Computed values

formula; symmetry; case; theory; result
AlN; -; substitutional boron impurity at the aluminum site next to a nitrogen vacancy defect, charge 0, Cs symmetry, atom: the defect's B, with 3 N as neighbours; r2SCAN meta-GGA; "largest principal self-force constant with all other atoms frozen 15.9 eV/Å²; self-force constant along the middle principal axis with the rest of the lattice frozen 13.8 eV/Å²; on-site force constant along the softest direction (all other atoms fixed) 11.3 eV/Å²"
theta-Al₂O₃; -; substitutional nitrogen impurity at the oxygen site next to a substitutional nitrogen impurity at the oxygen site, charge +2, at a 3-fold site of O, Ci symmetry, atom: the other of the defect's two N, with 1 N and 2 Al as neighbours; r2SCAN meta-GGA; "largest principal self-force constant with all other atoms frozen 61.8 eV/Å²; self-force constant along the middle principal axis with the rest of the lattice frozen 21.3 eV/Å²; on-site force constant along the softest direction (all other atoms fixed) 10.0 eV/Å²"
wurtzite BeO; P6₃mc; oxygen vacancy defect next to a hydrogen interstitial defect, charge -3, C1 symmetry, atom: the defect's H, with 2 Be as neighbours; r2SCAN meta-GGA; "largest principal self-force constant with all other atoms frozen 15.2 eV/Å²; self-force constant along the middle principal axis with the rest of the lattice frozen 10.5 eV/Å²; on-site force constant along the softest direction (all other atoms fixed) 5.11 eV/Å²; ΔZPE (H − D, harmonic approximation) 87 meV"
C-type Y₂O₃; -; substitutional nitrogen impurity at the oxygen site next to a substitutional nitrogen impurity at the oxygen site, charge +1, C2 symmetry, atom: one of the defect's two N, with 1 N and 3 Y as neighbours; r2SCAN meta-GGA; "largest principal self-force constant with all other atoms frozen 31.5 eV/Å²; self-force constant along the middle principal axis with the rest of the lattice frozen 8.77 eV/Å²; on-site force constant along the softest direction (all other atoms fixed) 3.87 eV/Å²"
HfO2; Pca21; C on O's site, charge +1, at a 4-fold site of O, C1 symmetry, atom: the defect's C, with 1 O and 4 Hf as neighbours; r2SCAN meta-GGA; "largest principal self-force constant with all other atoms frozen 25.3 eV/Å²; self-force constant along the middle principal axis with the rest of the lattice frozen 17.9 eV/Å²; on-site force constant along the softest direction (all other atoms fixed) 10.4 eV/Å²"
2H-MoS₂; P6₃/mmc; substitutional fluorine impurity at the sulfur site next to a substitutional nitrogen impurity at the sulfur site, 2H polytype, at the measured lattice, charge 0, C3v symmetry, atom: the defect's N, with 3 Mo and 1 F as neighbours; r2SCAN meta-GGA; "largest principal self-force constant with all other atoms frozen 17.8 eV/Å²; self-force constant along the middle principal axis with the rest of the lattice frozen 17.6 eV/Å²; on-site force constant along the softest direction (all other atoms fixed) 16.3 eV/Å²"
4H-SiC; P6₃mc; substitutional arsenic impurity at the silicon site next to a substitutional fluorine impurity at the carbon site, 4H polytype, charge 0, C1 symmetry, atom: the defect's F, with 2 Si as neighbours; r2SCAN meta-GGA; "largest principal self-force constant with all other atoms frozen 28.4 eV/Å²; self-force constant along the middle principal axis with the rest of the lattice frozen 5.32 eV/Å²; on-site force constant along the softest direction (all other atoms fixed) 3.35 eV/Å²"
GaN; -; substitutional boron impurity at the gallium site next to a substitutional tin impurity at the gallium site, charge +1, C1 symmetry, atom: the defect's B, with 4 N as neighbours; r2SCAN meta-GGA; "largest principal self-force constant with all other atoms frozen 17.6 eV/Å²; self-force constant along the middle principal axis with the rest of the lattice frozen 15.6 eV/Å²; on-site force constant along the softest direction (all other atoms fixed) 14.2 eV/Å²"
GaAs; -; substitutional beryllium impurity at the gallium site next to a substitutional silicon impurity at the gallium site, charge 0, Cs symmetry, atom: the defect's Si, with 4 As as neighbours; r2SCAN meta-GGA; "largest principal self-force constant with all other atoms frozen 12.1 eV/Å²; self-force constant along the middle principal axis with the rest of the lattice frozen 11.8 eV/Å²; on-site force constant along the softest direction (all other atoms fixed) 11.6 eV/Å²"
InP; -; substitutional nitrogen impurity at the phosphorus site next to a substitutional oxygen impurity at the phosphorus site, charge -1, C1 but nearly Cs symmetry, atom: the defect's O, with 3 In as neighbours; r2SCAN meta-GGA; "largest principal self-force constant with all other atoms frozen 10.6 eV/Å²; self-force constant along the middle principal axis with the rest of the lattice frozen 7.96 eV/Å²; on-site force constant along the softest direction (all other atoms fixed) 1.27 eV/Å²"